Calculated properties

Within PBEsol+D3(BJ)+U, the MgHgZnS$_{3}$ (010) surface (Imm2, #44) (8.0 Å thick layer) is found to have an ionization energy of 5.83 eV.